1. R3m InGaZnO4 with Pb substituted for 6.25% of the In atoms (7.7×10²⁰ cm⁻³), crystal with Ga and Zn in separate layers, periodic array of neutral dopants, at the undoped r2SCAN lattice, no spin-orbit coupling: TASK on r2SCAN geometries (remark: not checked against measurements) valence-band shift ΔEv relative to the undoped crystal, aligned at the host cores 0.004 eV, spectral weight retained by the valence band edge 99 %, Pb-projected weight of the valence-band edge 0.0 %, VBM spin splitting (minority − majority) 0.004 eV
2. palladium silicide (P-62m), Au impurity, rich limits set by the pure elements or spontaneous vacancies, ignoring other compounds: optB86b-vdW on r2SCAN geometries (remark: not checked against measurements; this route is in doubt) activation energy for interstitial diffusion at equilibrium under Pd-rich conditions, referenced to the most stable site 4.33 eV, activation energy for interstitial diffusion at equilibrium under Si-rich conditions, referenced to the most stable site 4.34 eV
3. a single Co adatom on Cu(100) with a quarter monolayer of S: r2SCAN+rVV10 (remark: this method missed its lab check on metal adatoms; the added element's arrangement is assumed) energy of adsorption from the free atom (negative for stable adsorption) -3.796 eV
4. rs-GaN with 12.5 cation% Be and 12.5 cation% Si, stress-free, one quasi-random Ga36Be6Si6N48 cell: r2SCAN+rVV10 effective coordination number of gallium 5.7, d_mean(Ga), bond length 2.081 Å, effective coordination number of silicon 5.7, d_mean(Si), bond length 1.922 Å, effective coordination number of beryllium 3.0, d_mean(Be), bond length 1.722 Å